Simulation summary

rMS-RPBEl gives Ti5Ga11 in P4mm, tetragonal a N(E) within ~0.4 eV of EF of 0.382 states/eV per atom.
PBEsol predicts that Pt substituting for Cu (Pt_Cu) in Ti2CuSn in P4/mmm, tetragonal (1 in 8) has a N(E) within ~0.4 eV of EF of 1.012 states/eV per atom.